Calculated properties

Formula & Symmetry & System & Functional & Total cobalt spin population [electrons] & Total lanthanum spin population [electrons] & Total oxygen spin population [electrons] \\
\hline
hexagonal La$_2$O$_3$ & P$\bar{3}$m1 & La-site Co (Co$_{\mathrm{La}}$), charge -2, spin 1, about C1 symmetry & r²SCAN on HSE06 geometries & 1.95 & -0.04 & 0.09 \\